Calculated properties

compound; symmetry; system; method; remark; result
Cu2ZnAlSe4; I-42m; substitutional Sn impurity at the Al site, site fraction 1/4; DFT-HSE06; -; substitution energy 0.81 eV
RuNi (11-20); P3m1; 3.9 Å slab; DFT-r2SCAN; -; net magnetic moment 0.77 μB/atom
Cu3AsS4; P-43m; P substituting for Cu, 1 in 12; vdW-DF3-opt2; doubtful: it includes the strain energy of another functional's geometry; substitution energy 0.94 eV
Nb3AlC2N2; P3m1; neutral C vacancy (site 1 of 2), 32 atoms/cell; HSE12; -; density of states within about 0.4 eV of the Fermi level 0.252 states/eV per atom
Co4NiAg3; Cmmm; -; EAM (force field); -; "shear modulus (Hill average) 46.15 GPa; Young's modulus (Hill average) 125.6 GPa; highest zone-centre vibration of the computed cell 246.3 cm⁻¹; Poisson's ratio (Hill average) 0.361; longitudinal speed of sound in a polycrystal 4.744 km/s; transverse speed of sound in a polycrystal 2.215 km/s"
CaCu2As2; P-3m1; substitutional Si impurity at the As site, site fraction 1/18; vdW-DF2; -; density of states within about 0.4 eV of the Fermi level 0.636 states/eV per atom
Sr4CaZn; P4/mmm; -; PET-OMat-S (machine-learned potential); -; "shear modulus (Hill average) 8.90 GPa; Young's modulus (Hill average) 22.23 GPa; elastic constant C11 32.27 GPa; elastic constant C12 3.10 GPa; elastic constant C13 9.77 GPa; elastic constant C33 23.11 GPa"
LaPtGa2; -; (001) slab, with a thickness of about 9 Å, orientation given in the ordered crystal's own axes; DFT-HSE06; -; work function 3.91 eV